Compound & Space group & Functional & Result \\
\hline
Ti2V(PO4)3 & R-3c & DFT-HSE06 & magnitude of the largest V magnetic moment within atomic spheres 2.33 μB; magnitude of the largest Ti magnetic moment within atomic spheres 0.35 μB \\
Ba2Ni7F18 & P-1 & DFT-HSE06 & calculated band gap 5.98 eV \\
C14H14Cl2HgN2O & P-1 & r2SCAN+rVV10 & me* at 16° from b 4.3 m₀; electron effective mass along a direction 20° from the reciprocal axis c* 13 m₀; electron m* at 18° relative to the a axis 35 m₀ \\
Nb3NiAl3Ge2 & P-62m & DFT-r2SCAN & bulk modulus K 169 GPa \\